Calculated properties

ScCrAs2 (R-3m), (11-20) surface, 3.8 Å film by r²SCAN → vacuum work function 4.44 eV
Sr<sub>2</sub>AgCu<sub>3</sub>As<sub>4</sub> (P-4m2, tetragonal), neutral vacant As site (Vac<sub>As</sub>) (site 2 of 3), 30-atom cell by GGA-PBEsol → DOS near E<sub>F</sub> (about ±0.4 eV) 0.327 states/eV per atom